DFT results

r2SCAN+D3(BJ) run on infinite-layer SrCuO2 finished: density of states N(E) averaged over approximately E_F ± 0.4 eV = 0.175 states/eV per atom
DFT-r2SCAN run on NbFeIr2 (P4/mmm), Cr-for-Nb substitution (CrNb), on 1 of 8 sublattice sites (remark: doubtful) finished: density of states N(E) averaged over approximately E_F ± 0.4 eV = 0.703 states/eV per atom, spin polarization around the Fermi energy = -13.74 %, total magnetization of the cell = 15.43 Bohr magnetons, maximum local spin moment = 2.625 Bohr magnetons